{"formula": "spinel ZnFe2O4", "sg": "Fd-3m", "xc": "derived from harmonic phonons (r²SCAN+U, with PBEsol+U's Born charges)", "harmonic volumetric heat capacity at 298 K (r2SCAN+U) [MJ/(m³·K)]": 2.98}